Computed values

Within RPBE, cobalt disilicide (CoSi2) [Fm-3m] (CaF2-type, (111) biaxial tension, equal in-plane strains, zero out-of-plane normal stress) is found to have an in-plane Cauchy stress (σ1 + σ2)/2 under 0.8% biaxial strain of 2.47 GPa, an in-plane Cauchy stress (σ1 + σ2)/2 under 2% biaxial strain of 6.03 GPa and an in-plane Cauchy stress (σ1 + σ2)/2 under 4% biaxial strain of 11.5 GPa.